DFT results

Within SevenNet-0 (machine-learned potential), Se on the As site (Se<sub>As</sub>) (site 3 of 3) in Al<sub>7</sub>N<sub>2</sub>As<sub>5</sub> (Cm) (1/10 substitution) is found to have a substitution energy of -0.8 eV. Within HSE06, Zr<sub>3</sub>RhCu<sub>2</sub>Al<sub>3</sub> (P-62m) is found to have an elastic constant C33 of 176.9 GPa, an elastic constant C44 of 99.30 GPa and a Poisson's ratio (Hill average) of 0.290. Within TASK, WC-type HfS (11-20) (t<sub>film</sub> = 11.7 Å) is found to have a density of states within about 0.2 eV of the Fermi level of 0.350 states/eV per atom. Within HSE06, Sc<sub>3</sub>SiSe<sub>2</sub> (010) (C2/c) (t<sub>film</sub> = 11.4 Å) (remark: doubtful: it includes the strain energy of another functional's geometry) is found to have a surface energy of 1.6 J/m². Within HSE06, a neutral Rh-on-Ca antisite in Ca4RhPd3 (P4/mmm) (32-atom cell) is found to have a density of states within about 0.4 eV of the Fermi level of 0.364 states/eV per atom. Within r²SCAN+D3(BJ), Se substituting for S in AlSCl (C2/m) (1 in 12) is found to have a lattice constant a of 13.67 Å, a lattice constant b of 3.654 Å, a lattice constant c of 6.464 Å, a mean distance from the doped site to its 3 nearest neighbours of 2.414 Å and a change in volume per atom of 0.981 %. Within SevenNet-l3i5+D3(BJ) (machine-learned potential), Se on the Br site (Se<sub>Br</sub>) (4-fold site) in CsPbBr<sub>3</sub> (Cmcm) (1/18 substitution) is found to have a substitution energy of 2.0 eV. La<sub>8</sub>Al<sub>2</sub>Ge (010) (C2/m) (t<sub>film</sub> = 7.8 Å) was studied in PBEsol, where its calculated band gap equals 0.0 eV. LiTl<sub>2</sub>TiCl<sub>6</sub> (10-10) (R-3) (t<sub>film</sub> = 8.0 Å) was studied in HSE06, where its calculated band gap equals 1.9 eV. P on the S site (P<sub>S</sub>) in AgSO<sub>4</sub> (P-1) (1/6 substitution) was studied in r²SCAN+rVV10 (remark: doubtful: it includes the strain energy of another functional's geometry), where its substitution energy equals -1.9 eV. Pd<sub>4</sub>Au<sub>7</sub> (100) (P-1) (t<sub>film</sub> = 9.6 Å) was studied in EAM (force field), where its surface energy equals 1.4 J/m². Within rVV10, Cr on the Cu site (Cr<sub>Cu</sub>) in CuSiO<sub>3</sub> (Pmma) (1/6 substitution) (remark: not the ground state) is found to have a substitution energy of -2.0 eV. Within PBEsol, Ti<sub>3</sub>IrCo<sub>2</sub> (101) (P4/mmm) (t<sub>film</sub> = 8.4 Å) is found to have a work function of 4.1 eV. Pt<sub>4</sub>Ni<sub>3</sub>Sn (100) (I4/mmm) (t<sub>film</sub> = 3.9 Å) was studied in AM05, where its density of states within about 0.2 eV of the Fermi level equals 1.466 states/eV per atom, its spin polarisation near the Fermi level equals -63.10 % and its largest spin moment on one atom equals 0.749 μB. Within PBEsol, Ga6PSb3As2 (C2) is found to have a shear modulus (Hill average) of 36.12 GPa, a Young's modulus (Hill average) of 90.34 GPa, a highest zone-centre vibration of the computed cell of 322.0 cm⁻¹, an energy of mixing from Ga6PAs5 and Ga6PSb5 in the C2 structure of 29.52 meV/atom, a Poisson's ratio (Hill average) of 0.251 and a Vickers hardness (empirical estimate) of 5.454 GPa. Within PBEsol, the (110) surface of Ba2SrCl6 (Immm) (8.2 Å film) is found to have an electron affinity of 1.7 eV.